First-principles data

compound & space group & system & method & remark & result & measured \\
\hline
rhombohedral NbS$_{3}$Se$_{3}$TiZr & R3, #146 & - & r²SCAN+D3(BJ) & - & density 4.835 g/cm³; mean nearest-neighbour (NN) spacing 2.499 Å; a 6.126 Å; c lattice constant 17.91 Å; Nb-site bond length averaged over the 6 nearest neighbours 2.535 Å & - \\
IrCoAl2 & P4/mmm & - & HSEsol & - & net spin moment 0.1 μB per atom & - \\
alpha-Fe2O3 & R-3c & at 10 GPa & r²SCAN+rVV10 & doubtful: the run may have ended in a false, metastable or unconverged electronic or spin state & net spin moment 1.3 μB per atom & Fe2O3 (α (hematite), R-3c) at ambient pressure: saturation moment per atom 0.002 μB (in a saturating field, along perpendicular to [111], weak ferromagnetic moment of canted antiferromagnet) \\
hexagonal As$_{2}$BaTi & P6$_{3}$/mmc, #194 & - & hybrid DFT (HSE06) & doubtful: it includes the strain energy of another functional's geometry & enthalpy of formation -1.1 eV atom⁻¹ & - \\